Simulation summary

formula  space group  theory  mean density of states in a window of roughly ±0.2 eV centred on EF [states/eV per atom]
Cd4BiTeSBr  I-4m2  r2SCAN+SOC  0.271